{"compound": "monoclinic Y2Zn6Al", "space_group": "No. 12", "method": "r2SCAN", "absorption of a small sphere in water (400 to 700 nm) [μm²/μm³]": 15, "absorption of a small sphere in water (700 to 1350 nm) [μm²/μm³]": 4.8}
{"compound": "tetragonal Hf2Pt3Ag", "space_group": "No. 99", "method": "r2SCAN", "absorption of a small sphere in water (400 to 700 nm) [μm²/μm³]": 9.2, "absorption of a small sphere in water (700 to 1350 nm) [μm²/μm³]": 8.7}